Computed values

tetragonal (P42/nmc) HfO2 with Ce on 6.25% of the cation sites, clamped to the polar phase's (111) plane at +3% biaxial strain, in its own lowest orientation, one quasi-random Hf30Ce2O64 cell | HSE06 on r2SCAN+rVV10 geometries (remark: the same calculation in r2SCAN+rVV10 missed its lab check; the tetragonal cell is distorted, and is tetragonal only on average) | energy relative to the polar Pca21 film: 13.0 meV per formula unit
tetragonal (P42/nmc) ZrO2, clamped to the polar phase's (111) plane at +1% biaxial strain, in its own lowest orientation | r2SCAN (remark: the same calculation in r2SCAN+rVV10 missed its lab check) | energy relative to the polar Pca21 film: 28.8 meV per formula unit
noncentrosymmetric orthorhombic Pca2₁ polymorph of HfO₂, on a (001) polar-phase template at +2% epitaxial strain, each phase in its own minimum-energy orientation | HSE06 on r2SCAN+rVV10 geometries (remark: not checked against measurements) | energy relative to the polar Pca21 film: -10.2 meV per formula unit
P21/c monoclinic phase of Hf₀.₅Zr₀.₅O₂ with Ge dopants occupying 6.25% of cation sites, εxx = εyy = -1% referred to the polar phase's (001) plane, this phase's own lowest-energy orientation, one SQS realization, Hf₁₅Zr₁₅Ge₂O₆₄ | HSE06 on r2SCAN+rVV10 geometries (remark: not checked against measurements) | energy relative to the polar Pca21 film: -44.3 meV per formula unit
gadolinium-doped ZrO₂ in the polar Pca2_1 phase, Gd on 6.25% of cation sites with compensating V_O on 1.56% of O sites, εxx = εyy = -1% referred to the polar phase's (111) plane, this phase's own lowest-energy orientation, one SQS realization, Zr₃₀Gd₂O₆₃ | r2SCAN (remark: not checked against measurements) | energy relative to the polar Pca21 film: -0.8 meV per formula unit
Ba-substituted m-phase HfO₂ (P21/c) with a Ba cation fraction of 3.12% and a compensating O-vacancy fraction of 1.56%, εxx = εyy = 0% referred to the polar phase's (001) plane, this phase's own lowest-energy orientation, one SQS realization, Hf₃₁BaO₆₃ | LDA (remark: not checked against measurements) | energy relative to the polar Pca21 film: -28.9 meV per formula unit
polar orthorhombic (Pca21) Hf0.5Zr0.5O2 with Ce on 6.25% of the cation sites, clamped to the polar phase's (001) plane at +2% biaxial strain, in its own lowest orientation, one quasi-random Hf15Zr15Ce2O64 cell | r2SCAN (remark: not checked against measurements) | energy relative to the polar Pca21 film: -12.2 meV per formula unit
tetragonal (P42/nmc) Hf₀.₅Zr₀.₅O₂:Ca with Ca at a cation-site fraction of 3.12% and compensating V_O at an O-site fraction of 1.56%, εxx = εyy = +1% referred to the polar phase's (111) plane, this phase's own lowest-energy orientation, one SQS realization, Zr₁₆Hf₁₅CaO₆₃ | r2SCAN+rVV10 (remark: this method missed its lab check) | energy relative to the polar Pca21 film: 31.0 meV per formula unit
antipolar orthorhombic (Pbca) Hf0.5Zr0.5O2 with Sc on 6.25% of the cation sites and compensating vacancies on 1.56% of the O sites, clamped to the polar phase's (001) plane at -1% biaxial strain, in its own lowest orientation, one quasi-random Hf15Zr15Sc2O63 cell | r2SCAN+rVV10 (remark: not checked against measurements) | energy relative to the polar Pca21 film: -18.8 meV per formula unit
Mg-substituted m-phase HfO₂ (P21/c) with a Mg cation fraction of 3.12% and a compensating O-vacancy fraction of 1.56%, εxx = εyy = -1% referred to the polar phase's (111) plane, this phase's own lowest-energy orientation, one SQS realization, Hf₃₁MgO₆₃ | r2SCAN+rVV10 (remark: not checked against measurements; the monoclinic phase is strongly distorted) | energy relative to the polar Pca21 film: 30.7 meV per formula unit
P21/c monoclinic phase of ZrO₂ with Ti dopants occupying 6.25% of cation sites, εxx = εyy = +1% referred to the polar phase's (001) plane, this phase's own lowest-energy orientation, one SQS realization, Zr₃₀Ti₂O₆₄ | LDA (remark: not checked against measurements) | energy relative to the polar Pca21 film: -42.9 meV per formula unit
tetragonal (P42/nmc) ZrO₂ doped with 6.25 at.% Ge (cation basis), εxx = εyy = +1% referred to the polar phase's (001) plane, this phase's own lowest-energy orientation, one SQS realization, Zr₃₀Ge₂O₆₄ | LDA (remark: the same calculation in r2SCAN+rVV10 missed its lab check; the tetragonal cell is distorted, and is tetragonal only on average) | energy relative to the polar Pca21 film: -10.9 meV per formula unit